Simulation summary

(101)-oriented α-cristobalite SiO₂ with 4.9 single surface silanol groups per square nanometer, etch step (*O)3HfF + HCl(g) → (*O)2HfClF···*OH (HCl adding across the Hf-O back bond; Hf in place of the reacting Si atom), computational cell spanning 1.63 nm² in the surface plane
functional: rev-vdW-DF2//r2SCAN+rVV10
remark: r2SCAN+rVV10 missed its lab check on barriers; a lower adsorbed state, with the proton already passed, may exist
activation energy E_a with respect to the adsorbed reactant state: 0.23 eV

AlN(0001), with NH2 on three in four of the top Al atoms and NH3 on the rest, reaction BuPO3H2 → PC4H10O3* + H* (BuPO3H2 = butylphosphonic acid), 1.00 nm² cell
functional: r2SCAN+rVV10
remark: the polar slab has an unscreened field
H-N distance of the bond formed in the reaction, in the product geometry: 1.04 angstrom

8-formula-unit SrTiO₃ perovskite supercell with 1 La substituted for Sr and 1 Al for Ti, single SQS, zero stress, space group P1
functional: r2SCAN+rVV10
remark: not checked against measurements
calculated E_gap: 2.31 eV

bromine-doped phosphorene, bromine on the phosphorus site, free-standing monolayer
functional: r2SCAN+rVV10
remark: not checked against measurements
formation energy when neutral (from solid Br and black P): 0.97 eV
formation energy when neutral (with P from the monolayer itself and the rest from the elements): 1.06 eV

Ta [Im-3m], free-standing 1.09 nm diameter [110] nanowire, 24 atoms per repeat
functional: PBEsol on rescaled r2SCAN geometries
remark: functionals differ widely on its moments
max. site magnetic moment: 0.00 μB

AuAl [P21/m], (010) top surface, current in that plane and perpendicular to [100], single crystal with fully diffuse surfaces
functional: r2SCAN + a Boltzmann size-effect model
remark: not checked against measurements; its bulk resistivity comes from a calculation that missed its lab check
electrical resistivity as a 5 nm thin film at 295 K: 15.0 μΩ cm
electrical resistivity as a 10 nm thin film at 295 K: 11.6 μΩ cm
electrical resistivity as a 20 nm thin film at 295 K: 9.79 μΩ cm

OSiO(a) → SiO(a) + O(a) on the Si-terminated (112) face of the tetragonal polymorph of WSi₂
functional: harmonic transition-state theory on rev-vdW-DF2
remark: this method missed its lab check on barriers; the surface itself rearranges
200 °C forward rate constant, log10(k/s⁻¹): 4.7
300 °C forward rate constant, log10(k/s⁻¹): 6.1
400 °C forward rate constant, log10(k/s⁻¹): 7.2
log10(k_rev/s⁻¹) at 300 °C, per site at unit coverages: 11.3

a free-standing (-101) film of 10 cation layers cut from monoclinic (P21/c) Hf0.5Zr0.5O2, Hf and Zr in alternate planes, bare
functional: r2SCAN+rVV10
remark: not checked against measurements
tensile (+) or compressive (−) surface stress along the cell's 5.21 Å axis: -2.39 N/m
surface stress τ transverse to the 5.21 Å unit-cell edge (τ > 0 tensile): 4.90 N/m
surface shear stress magnitude along the 5.21 Å cell vector: 0.01 N/m

gas-phase dissociation EtOH → CH3CHOH + H, parent molecule: ethanol
functional: ωB97M-V//ωB97X-D3(BJ)
remark: not checked against measurements
bond strength (BDE, 0 K): 3.98 eV

selenium ad-atom on a free-standing single sheet of hexagonal BN
functional: r2SCAN+rVV10
remark: not checked against measurements
binding energy of the free neutral atom to the sheet (positive if bound): 0.47 eV

Li₂CuSn [F4̄3m, No. 216], r2SCAN-relaxed structure
functional: PBEsol + Boltzmann transport with a constant mean free path
remark: not checked against measurements
three-axis-averaged transverse orbital Δρ/ρ(0) at Bℓ = 100 T nm (ℓ the mean free path): 0.58 %
three-axis-averaged transverse orbital Δρ/ρ(0) at Bℓ = 1000 T nm (ℓ the mean free path): 21 %
longitudinal Lorentz-force magnetoresistance Δρ/ρ_0 (three-axis mean, B × mean free path = 100 T nm): 0.50 %
longitudinal Lorentz-force magnetoresistance Δρ/ρ_0 (three-axis mean, B × mean free path = 1000 T nm): 16 %

amorphous Al₂O₃ surface bearing 7.2 OH groups per nm², reaction O-[C4H12NSi]* + MoF6 → O-MoF5* + [C4H12NSi]F at a full inhibitor layer of bis(dimethylamino)dimethylsilane (bound by SiMe2(NMe2)2 + H* → SiC4H12N* + C2H7N; 1.8 per nm²), less one molecule per cell,, 10 Pa gas pressure, 1.11 nm² cell
functional: transition-state theory on HSE06-D3(BJ)//r2SCAN+rVV10
remark: not checked against measurements; from a constrained structure, not a true saddle; one patch of a glass that a learned potential made; the slab has a lower form; with estimated vibrations
log10(k/s⁻¹) from the adsorbed state at 400 °C: 4.7